| formula | case | method | remark | monolayer height, measured from the uncoated surface's highest atom to the molecules' highest atom with H omitted [Å] |
|---|---|---|---|---|
| clean Cu₂O(111) surface | ordered monolayer of the sulfonic acid C8H18O3S (R-SO3H → RSO3* + H*, R = octyl, H* on a surface anion), molecular coverage 4.84 nm⁻², 3 per periodic cell | rev-vdW-DF2 | this kind of calculation missed its lab check; a non-stoichiometric surface may be more stable; not every molecule is bonded to the surface; protons moved, so the layer isn't quite the equation's product; includes a rearrangement of the surface | 12.3 |
| OH-terminated α-Al₂O₃(0001) with a bridging OH density of 15.3 nm⁻² | ordered monolayer of the aminosilane C8H21NSi (O-H* + R-SiMe2(NMe2) → O-SiMe2R* + HNMe2, R = butyl), molecular coverage 3.41 nm⁻², 2 per periodic cell | rev-vdW-DF2 | this kind of calculation missed its lab check | 6.4 |
| adsorbate-free monoclinic HfO₂(1̄11) surface | ordered monolayer of the carboxylic acid C3H6O2 (R-COOH → RCOO* + H*, R = ethyl, H* on a surface anion), molecular coverage 4.58 nm⁻², 2 per periodic cell | rev-vdW-DF2 | this kind of calculation missed its lab check | 3.5 |
| Cu(111) (clean surface) | ordered monolayer of the phosphonic acid C12H27O3P (R-PO(OH)2 → RPO3H* + ½ H2, R = dodecyl), molecular coverage 4.55 nm⁻², 1 per periodic cell | rev-vdW-DF2 | this kind of calculation missed its lab check | 14.9 |